Compound & Space group & Functional & Result \\
\hline
La$_{4}$B$_{4}$Cl$_{5}$ & C2/m & DFT (r2SCAN) & nearest neighbours (B–B) 1.58 Å; nearest neighbours (La–B) 2.65 Å; nearest neighbours (La–Cl) 2.96 Å \\
PaBi$_{2}$Rb$_{2}$S$_{6}$ & C2/m & r2SCAN+rVV10 & nearest neighbours (Pa–S) 2.74 Å; nearest neighbours (Bi–S) 2.81 Å; nearest neighbours (Rb–S) 3.33 Å \\
Mg$_{4}$Sb$_{2}$O & I4/mmm & DFT (r2SCAN) & nearest neighbours (Mg–O) 2.16 Å; nearest neighbours (Mg–Sb) 2.89 Å \\
In2PaCl6 & P21/c & r2SCAN+rVV10 & nearest neighbours (Pa–Cl) 2.64 Å; nearest neighbours (In–Cl) 3.17 Å \\
Au$_{5}$GeBi$_{2}$ & Cm & DFT (r2SCAN) & nearest neighbours (Au–Ge) 2.57 Å; nearest neighbours (Au–Bi) 2.98 Å \\
GaIrFe$_{6}$ & R$\bar{3}$m & DFT (r2SCAN) & nearest neighbours (Fe–Fe) 2.50 Å; nearest neighbours (Fe–Ga) 2.53 Å; nearest neighbours (Fe–Ir) 2.53 Å \\
Pu$_{2}$TlBr$_{6}$ & P$\bar{3}$1m & r2SCAN+U & nearest neighbours (Pu–Br) 2.96 Å; nearest neighbours (Tl–Br) 3.35 Å \\
Ca$_{3}$Sr$_{2}$ & Ibam & DFT (r2SCAN) & nearest neighbours (Ca–Ca) 3.56 Å; nearest neighbours (Sr–Ca) 3.93 Å \\
Ga$_{5}$Ag$_{3}$Sr$_{2}$ & P$\bar{4}$m2 & DFT (r2SCAN) & nearest neighbours (Ag–Ga) 2.57 Å; nearest neighbours (Ga–Ga) 2.63 Å; nearest neighbours (Ag–Ag) 2.72 Å; nearest neighbours (Sr–Ga) 3.38 Å \\
FeZnMg$_{14}$O$_{16}$ & P4/mmm & r2SCAN+U & nearest neighbours (Mg–O) 2.06 Å; nearest neighbours (Fe–O) 2.10 Å; nearest neighbours (Zn–O) 2.10 Å \\
KOH & P2$_{1}$/c & DFT (r2SCAN) & nearest neighbours (O–H) 0.97 Å; nearest neighbours (K–O) 2.67 Å \\
EuPd2Cu3 & P6/mmm & DFT (r2SCAN) & nearest neighbours (Cu–Cu) 2.59 Å; nearest neighbours (Pd–Cu) 2.59 Å; nearest neighbours (Eu–Pd) 2.99 Å \\
Pu$_{2}$Li$_{2}$Br$_{7}$ & P$\bar{1}$ & r2SCAN+rVV10 & nearest neighbours (Li–Br) 2.32 Å; nearest neighbours (Pu–Br) 2.91 Å \\
C$_{8}$H$_{12}$CdN$_{8}$O$_{4}$ & P2$_{1}$/c & r2SCAN+rVV10 & nearest neighbours (O–H) 0.97 Å; nearest neighbours (C–H) 1.08 Å; nearest neighbours (N–N) 1.31 Å; nearest neighbours (C–N) 1.34 Å; nearest neighbours (C–C) 1.38 Å; nearest neighbours (Cd–N) 2.31 Å \\
RuTl$_{2}$Cl$_{4}$F$_{2}$ & C2/m & r2SCAN+rVV10 & nearest neighbours (Ru–F) 1.89 Å; nearest neighbours (Ru–Cl) 2.35 Å; nearest neighbours (Tl–F) 2.90 Å \\
NbPd12Cu6 & R-3 & DFT (r2SCAN) & nearest neighbours (Pd–Cu) 2.66 Å; nearest neighbours (Nb–Pd) 2.73 Å \\
NpYNa$_{2}$Se$_{4}$ & P2/m & r2SCAN+rVV10 & nearest neighbours (Y–Se) 2.87 Å; nearest neighbours (Np–Se) 2.93 Å; nearest neighbours (Na–Se) 2.99 Å \\
PrHf3F15 & R3m & DFT (r2SCAN) & nearest neighbours (Hf–F) 1.96 Å; nearest neighbours (Pr–F) 2.36 Å \\
K$_{3}$OCl & Pnma & r2SCAN+rVV10 & nearest neighbours (K–O) 2.59 Å; nearest neighbours (K–Cl) 3.15 Å \\
RuLa$_{2}$ & Pnma & DFT (r2SCAN) & nearest neighbours (La–Ru) 2.69 Å \\
AuCsF$_{4}$ & Immm & DFT (r2SCAN) & nearest neighbours (Au–F) 1.93 Å; nearest neighbours (Cs–F) 2.96 Å \\
Np$_{2}$CaRb$_{3}$O$_{9}$ & P$\bar{3}$m1 & DFT (r2SCAN) & nearest neighbours (Np–O) 1.97 Å; nearest neighbours (Ca–O) 2.36 Å; nearest neighbours (Rb–O) 3.02 Å \\
WLaRa$_{2}$O$_{6}$ & R$\bar{3}$m & r2SCAN+U & nearest neighbours (W–O) 1.99 Å; nearest neighbours (La–O) 2.38 Å; nearest neighbours (Ra–O) 3.07 Å \\
WSi & P4/nmm & DFT (r2SCAN) & nearest neighbours (W–Si) 2.57 Å \\